Simulation summary

Q: What does DFT-r2SCAN give for tin replacing gallium (SnGa) in GaAl₂BN₄ in I4̄, no. 82 (1 of 5 replaced) (remark: doubtful: the moment doesn't fit the electron count, so bands are partly filled on this k-mesh)?
A: The calculated widest gap in the density of states around EF is 3.533 eV and the calculated ε(lowest unoccupied) − ε(highest occupied) is 0.000 eV.

Q: What does HISS give for RhCu₅(101) in P4/mmm, no. 123 (t_film = 10.0 Å)?
A: The DOS near EF (about ±0.2 eV) is 0.299 states/eV per atom.

Task: estimate the DFT-r2SCAN result for a neutral aluminum antisite on the indium site (AlIn) (site 1 of 2) in ScIn₂Al₃N₆ in Cm, no. 8 (36-atom cell, chemical potentials of the pure elements).
Answer: formation enthalpy -3.05 eV

Q: What does DFT-PBEsol give for a neutral platinum antisite on the palladium site (PtPd) (site 7 of 7) in PtPd₁₄Bi in Amm2, no. 38 (32-site supercell)?
A: The DOS near EF (about ±0.4 eV) is 1.480 states/eV per atom.

Q: What does DFT-HSE06 give for boron replacing carbon (BC) in HgZnC₄N₄Se₄ in I4̄, no. 82 (1 of 8 replaced) (remark: doubtful: it relaxed to a cell whose proportions differ from the given one's by over 8%)?
A: The substitution energy is 0.81 eV.

Q: What does DFT-HSE06 give for MoIr(110) in P4/mmm, no. 123 (t_film = 9.7 Å)?
A: The workfunction is 4.58 eV.

Q: What does DFT-HSE06 give for CrAsTe(001) in P2₁3, no. 198 (t_film = 12.5 Å)?
A: The largest local spin magnetic moment μ_spin is 3.264 Bohr magnetons.

Task: estimate the DFT-HSE06 result for PtPdTe2Se2 in Pc (remark: doubtful: it includes the strain energy of another functional's geometry).
Answer: ΔEf -0.29 eV atom⁻¹